First-principles data

Within r2SCAN, a (10-10)-oriented surface of Sc4RhCu2Ga (R-3m) (5.3 Å film) is found to have a density of states within about 0.2 eV of the Fermi energy of 0.741 states/eV per atom. AgSO4 (I-4) was studied in HSEsol, where its density of states within about 0.2 eV of the Fermi energy equals 0.489 states/eV per atom. TiNbVSn (F-43m) was studied in GAM (remark: doubtful), where its density of states within about 0.2 eV of the Fermi energy equals 0.437 states/eV per atom, its mean magnitude of the group velocity on the Fermi surface equals 2.333 10⁵ m/s, its spin polarisation of the electronic states near the Fermi level equals -8.84 % and its largest local magnetic moment (spin contribution) equals 1.296 Bohr magnetons. Within LDA, the (001) surface of Mg4CuGa (C2/c) (7.2 Å film) is found to have a density of states within about 0.2 eV of the Fermi energy of 0.431 states/eV per atom. RhPd (P3m1) was studied in PBEsol, where its density of states within about 0.2 eV of the Fermi energy equals 1.708 states/eV per atom and its mean magnitude of the group velocity on the Fermi surface equals 2.780 10⁵ m/s. The (11-20) surface of YCu2As2 (P-3m1) (6.0 Å film) was studied in PBEsol, where its density of states within about 0.2 eV of the Fermi energy equals 0.659 states/eV per atom. A thin (001)-oriented layer of MnAl2Ge (about 8 Å thick (on the ordered crystal's own axes)) was studied in PBEsol+SOC, where its density of states within about 0.2 eV of the Fermi energy equals 0.475 states/eV per atom, its largest local magnetic moment (spin contribution) equals 0.295 Bohr magnetons and its largest single-atom μ_orb (magnitude) equals 0.002 Bohr magnetons. Within PBEsol, a (11-20)-oriented surface of Mg3TiRh4 (R-3m) (8.7 Å film) is found to have a density of states within about 0.2 eV of the Fermi energy of 0.545 states/eV per atom. A sheet of TaNi2Te3 (P21/m) (2 layers) was studied in r2SCAN+rVV10, where its density of states within about 0.2 eV of the Fermi energy equals 0.423 states/eV per atom. IrCo2NiGa4 (R-3m) was studied in HSE06, where its density of states within about 0.2 eV of the Fermi energy equals 0.217 states/eV per atom, its spin polarisation of the electronic states near the Fermi level equals 5.04 % and its largest local magnetic moment (spin contribution) equals 1.546 Bohr magnetons. Within HSE12s, a (0001)-oriented surface of Ag4In (R-3m) (11.7 Å film) (remark: doubtful) is found to have a density of states within about 0.2 eV of the Fermi energy of 0.271 states/eV per atom. Within optB88-vdW, a (11-20)-oriented surface of TaMoN2 (P-6m2) (7.2 Å film) is found to have a density of states within about 0.2 eV of the Fermi energy of 0.547 states/eV per atom. Within PBEsol, the (11-20) surface of LiTiTe2 (P-3m1) (9.7 Å film) is found to have a density of states within about 0.2 eV of the Fermi energy of 0.388 states/eV per atom and a largest local magnetic moment (spin contribution) of 0.000 Bohr magnetons. Within PBEsol, a (100)-oriented surface of Ti2C (Pnma) (9.9 Å film) is found to have a density of states within about 0.2 eV of the Fermi energy of 0.913 states/eV per atom. Within r2SCAN, a (100)-oriented surface of Hf2ZrN (Pnna) (11.1 Å film) is found to have a density of states within about 0.2 eV of the Fermi energy of 0.850 states/eV per atom. The (010) surface of Zr4TiZn (Cmmm) (12.9 Å film) was studied in HSE06, where its density of states within about 0.2 eV of the Fermi energy equals 1.138 states/eV per atom. Within LDA, the (100) surface of La2ScTe2S2 (I4/mmm) (9.5 Å film) is found to have a density of states within about 0.2 eV of the Fermi energy of 0.635 states/eV per atom. Within PBEsol, a (110)-oriented surface of Sc4FeZn3 (P4/mmm) (11.3 Å film) is found to have a density of states within about 0.2 eV of the Fermi energy of 1.024 states/eV per atom, a spin polarisation of the electronic states near the Fermi level of -13.38 % and a largest local magnetic moment (spin contribution) of 1.258 Bohr magnetons. Within r2SCAN, a (11-20)-oriented surface of CuInSn (R-3m) (8.9 Å film) is found to have a density of states within about 0.2 eV of the Fermi energy of 0.309 states/eV per atom. A (100)-oriented surface of RbCuFCl2 (I4/mcm) (3.6 Å film) was studied in LDA (remark: doubtful: the k-mesh, or the interpolation on it, may be too coarse), where its density of states within about 0.2 eV of the Fermi energy equals 0.250 states/eV per atom. Ti4AuInC2 (P-6m2) was studied in r2SCAN, where its density of states within about 0.2 eV of the Fermi energy equals 0.664 states/eV per atom. Within optB88-vdW, a (11-20)-oriented surface of Co2AuCuSn4 (P-3m1) (10.1 Å film) is found to have a density of states within about 0.2 eV of the Fermi energy of 0.714 states/eV per atom. The (100) surface of Ti6MoCu (I4/mmm) (10.7 Å film) was studied in LDA, where its density of states within about 0.2 eV of the Fermi energy equals 1.238 states/eV per atom. Within HSEsol, a (11-20)-oriented surface of Y5N (R-3m) (5.2 Å film) is found to have a density of states within about 0.2 eV of the Fermi energy of 1.220 states/eV per atom.